{"compound": "Pd3 Si5 Ti1", "space_group": "Imm2", "method": "r2SCAN", "energy of formation [eV per atom]": -0.28}